{"formula": "InGaZnO4", "sg": "P2/m", "case": "Li on Zn's site next to N on O's site, Ga and Zn ordered in rows, charge +1, spin 1/2, on the O site with 2 Ga and 2 Zn at a mean 2.03 Å, about C1 symmetry, nucleus: In with 6 O at 2.09 to 2.28 Å, 3.02 Å from the atom with the most spin", "xc": "DD-PBE0 on HSE06 geometries", "remark": "this charge is never the stable one", "¹¹⁵In nuclear quadrupole coupling constant [MHz]": 127, "Voronoi spin population of the atom [electrons]": 0.000}
{"formula": "bixbyite In2O3", "sg": "Ia-3", "case": "Mn on In's site, charge 0, spin 2, on the In site with 6 O at a mean 2.19 Å, about C2 symmetry, nucleus: In with 6 O at 2.13 to 2.28 Å, 3.77 Å from the atom with the most spin, mean of 2 alike", "xc": "PBEsol on HSE06 geometries", "¹¹⁵In nuclear quadrupole coupling constant [MHz]": 173, "Voronoi spin population of the atom [electrons]": 0.005}